Simulation summary

r²SCAN+rVV10 gives the reaction O-[C3H9Si]* + MoO2Cl2 → O-MoO2Cl* + [C3H9Si]Cl at a full inhibitor layer of (dimethylamino)trimethylsilane (bound by SiMe3(NMe2) + H* → SiC3H9* + C2H7N; 3.1 per nm²) on hydroxyl-covered (-111) face of monoclinic-phase HfO2 with 2.3 singly coordinated and 2.3 bridging OH species per nm² (slab cell with a surface area of 1.31 nm²) (remark: not checked against measurements) a ΔE_r for forming the adsorbed products from the non-interacting reactants of -1.17 eV and a reaction energy from the separated reactants to the separated products of -0.96 eV.
rev-vdW-DF2//r²SCAN+rVV10 predicts that the reaction HfCl4 → HfCl3* + Cl* at a full inhibitor layer of acetone (bound by acetone → C3H5O* + ½ H2; 4.4 per nm²) on Ru(0001) (clean surface) (slab cell with a surface area of 1.57 nm²) (remark: not checked against measurements; the inhibitors move aside, over an unknown barrier) has a ΔE_r for forming the adsorbed products from the non-interacting reactants of -1.05 eV.
optB88-vdW//r²SCAN+rVV10 predicts that the reaction Si2Cl6 → Si2Cl5* + Cl* at a full inhibitor layer of butanethiol (bound by BuSH → C4H9S* + ½ H2; 6.1 per nm²), less one molecule per cell, on W(110) (clean surface) (slab cell with a surface area of 1.48 nm²) (remark: not checked against measurements; other bonds change too; the inhibitors move aside, over an unknown barrier; the reference layer relaxed to a lower form) has a ΔE_r for forming the adsorbed products from the non-interacting reactants of -0.17 eV.
r²SCAN+rVV10 predicts that the reaction Si-H* + Hf(NEtMe)4 → Si-Hf(NEtMe)3* + HNEtMe (Hf(NEtMe)4 = tetrakis(ethylmethylamido)hafnium) on Si(100)-(2×1), with one NH2 and one H on each dimer, and every NH2 on the same side of the row (1.18 nm² cell) (remark: not checked against measurements) has a ΔE_r for forming the adsorbed products from the non-interacting reactants of -0.28 eV, a reaction energy from the separated reactants to the separated products of 0.07 eV, an annealed-surface reaction energy, separated reactants to separated products of -0.34 eV and a byproduct desorption energy, E_des of 0.36 eV.
optB88-vdW//r²SCAN+rVV10 predicts that the reaction Ru(acac)2(CO)2 → C12H13O6Ru* + H* (by C-H scission, with the H going to the surface's N; Ru(acac)2(CO)2 = bis(acetylacetonato)dicarbonylruthenium) at a full inhibitor layer of aniline (bound by aniline → C6H6N* + ½ H2; 4.5 per nm²), less one molecule per cell, on clean TiN (100) facet (slab cell with a surface area of 1.78 nm²) (remark: not checked against measurements) has a ΔE_r for forming the adsorbed products from the non-interacting reactants of 0.84 eV.
HSE06-D3(BJ)//r²SCAN+rVV10 gives the reaction O-H* + AlHMe2 → O-AlHMe* + CH4 (AlHMe2 = hydridodimethylaluminium) on amorphous SiO2 with 4.1 OH per 100 Å² of surface (slab cell with a surface area of 1.45 nm²) (remark: not checked against measurements; one patch of a glass that a learned potential made; the gaseous product is hardly bound there; the slab has a lower form) a ΔE_r for forming the adsorbed products from the non-interacting reactants of -2.05 eV.
rev-vdW-DF2//r²SCAN+rVV10 predicts that the reaction Mo(CO)6 → Mo(CO)6* (between the inhibitors) at a full inhibitor layer of iodoethane (bound by EtI → C2H5* + I*; 2.6 per nm²) on Mo(110) (clean surface) (slab cell with a surface area of 1.54 nm²) (remark: not checked against measurements; the inhibitors move aside, over an unknown barrier) has a ΔE_r for forming the adsorbed products from the non-interacting reactants of -2.32 eV.
rev-vdW-DF2//r²SCAN+rVV10 predicts that the reaction MoCl5 → MoCl4* + Cl* at a full inhibitor layer of FC6H4NH2 (bound by FC6H4NH2 + OH* → C6H5NF* + H2O; 3.6 per nm²) on amorphous Al2O3 with 7.2 OH per nm² (1.11 nm² cell) (remark: not checked against measurements; one patch of a glass that a learned potential made; the slab has a lower form) has a ΔE_r for forming the adsorbed products from the non-interacting reactants of 0.36 eV.
optB88-vdW//r²SCAN+rVV10 gives the reaction HfCl4 → HfCl3* + Cl* at a full inhibitor layer of octylphosphonic acid (bound by OctPO3H2 → PC8H18O3* + ½ H2; 5.4 per nm²), less one molecule per cell, on Cu(111) (clean surface) (slab cell with a surface area of 1.48 nm²) (remark: not checked against measurements; the inhibitors move aside, over an unknown barrier; the reference layer relaxed to a lower form) a ΔE_r for forming the adsorbed products from the non-interacting reactants of -0.78 eV.
r²SCAN+rVV10 predicts that the reaction Ru(tmm)(CO)3 → C7H5O3Ru* + H* (by C-H scission; Ru(tmm)(CO)3 = tricarbonyl(trimethylenemethane)ruthenium) at a full inhibitor layer of acetic acid (bound by AcOH → C2H3O2* + ½ H2; 7.2 per nm²), less one molecule per cell, on Pt(111) (clean surface) (slab cell with a surface area of 1.67 nm²) (remark: not checked against measurements) has a ΔE_r for forming the adsorbed products from the non-interacting reactants of 1.09 eV.
rev-vdW-DF2//r²SCAN+rVV10 predicts that the reaction O-H* + Ru(tmm)(CO)3 → O-Ru(CO)3(tmm·H)* (Ru(tmm)(CO)3 = tricarbonyl(trimethylenemethane)ruthenium) at a full inhibitor layer of bis(dimethylamino)dimethylsilane (bound by SiMe2(NMe2)2 + H* → SiC4H12N* + C2H7N; 2.0 per nm²) on a-MoO3 with 4.1 OH/nm² (Mo native oxide model) (slab cell with a surface area of 1.46 nm²) (remark: not checked against measurements; one patch of a glass that a learned potential made) has a ΔE_r for forming the adsorbed products from the non-interacting reactants of 0.13 eV.
r²SCAN+rVV10 predicts that the reaction MoO2Cl2 → MoO2Cl* + Cl* at a full inhibitor layer of 3-hexyne (bound by hexyne + H* → C6H11*; 2.8 per nm²), less one molecule per cell, on model of the native oxide film on cobalt, wurtzite CoO(0001) with bridging OH at a surface density of 5.7 nm⁻² (slab cell with a surface area of 1.40 nm²) (remark: not checked against measurements; a surface atom is drawn up, over an unknown barrier; the reference layer relaxed to a lower form) has a ΔE_r for forming the adsorbed products from the non-interacting reactants of -2.20 eV.
rev-vdW-DF2//r²SCAN+rVV10 gives the reaction O-H* + Si(nPr)(OMe)3 → O-Si(nPr)(OMe)2* + MeOH (Si(nPr)(OMe)3 = trimethoxy(propyl)silane) on β-Si3N4(0001) slab carrying 6.0 OH and 6.0 NH surface groups per nm² (slab cell with a surface area of 1.50 nm²) (remark: not checked against measurements; the slab has a lower form) a ΔE_r for forming the adsorbed products from the non-interacting reactants of -0.70 eV, a reaction energy from the separated reactants to the separated products of -0.63 eV and a byproduct desorption energy, E_des of 0.07 eV.
RPBE//r²SCAN+rVV10 gives the reaction O-H* + HfCp(OMe)3 → O-Hf(C5H5)(OMe)2* + MeOH (HfCp(OMe)3 = (cyclopentadienyl)trimethoxohafnium) on amorphous-like RuO2 layer on Ru(0001) with 3.8 surface OH per nm² (modelling Ru's native oxide) (slab cell with a surface area of 1.57 nm²) (remark: not checked against measurements; its electronic state is in doubt; one patch of a glass that a learned potential made; the path is probably at a poor site) a reaction energy from the separated reactants to the separated products of 0.55 eV and an annealed-surface reaction energy, separated reactants to separated products of 0.20 eV.
r²SCAN+rVV10 gives the reaction O-[C3H9Si]* + MoCl5 → O-MoCl4* + [C3H9Si]Cl at a full inhibitor layer of (dimethylamino)trimethylsilane (bound by SiMe3(NMe2) + H* → SiC3H9* + C2H7N; 3.3 per nm²) on Si0.5Ge0.5(100) whose mixed Si-Ge dimers bear OH on Si and H on Ge, on alternating sides of the row (slab cell with a surface area of 1.22 nm²) (remark: not checked against measurements; one random arrangement of the alloy) a reaction energy from the separated reactants to the separated products of -0.68 eV.